Calculated properties

compound & symmetry & theory & direct absorption edge (α = 1 μm⁻¹) [eV] & calculated optical absorption onset relative to E$_{g}$ [eV] & direct absorption edge (α = 10 μm⁻¹) [eV] & α$_{dir}$(589 nm) [per μm] & limiting efficiency of a 0.5-micrometre-thick solar cell based on the direct absorption spectrum [%] \\
\hline
CsRb2Pb2F7 & C2/m & r2SCAN shifted to the HSE06 gap + spin-orbit coupling & 3.85 & 0.02 & 4.96 & 0.00 & 0.2 \\
CsLa(SO4)2 & P21/c & r2SCAN shifted to the HSE06 gap & 7.66 & 0.04 & 7.83 & 0.00 & 0.0 \\
Rb2K3TlBr6 & C2/m & r2SCAN+rVV10 shifted to the HSE06 gap & 4.81 & 0.05 & 5.23 & 0.00 & 0.0 \\
silicon oxide phosphate (Si$_{5}$O(PO$_{4}$)$_{6}$) & R$\bar{3}$ & r2SCAN shifted to the HSE06 gap & 9.07 & 1.22 & 9.88 & 0.00 & 0.0 \\
C$_{15}$H$_{18}$O$_{2}$ & P$\bar{1}$ & r2SCAN+rVV10 shifted to the HSE06 gap & 3.57 & 0.06 & 3.63 & 0.00 & 1.0 \\
C12H12ClCuN5O6 & P-1 & r2SCAN+rVV10 shifted to the HSE06 gap & 3.78 & 0.02 & 3.78 & 0.00 & 0.2 \\
CsMnPO$_{3}$F$_{3}$ & P2$_{1}$ & r2SCAN+U shifted to the HSE06 gap & 3.89 & 0.02 & 4.01 & 0.00 & 0.1 \\
ethylenediammonium tetrachlorocadmate (C$_{2}$H$_{10}$CdCl$_{4}$N$_{2}$) & P2$_{1}$/c & r2SCAN+rVV10 shifted to the HSE06 gap & 5.36 & 0.62 & 5.68 & 0.00 & 0.0 \\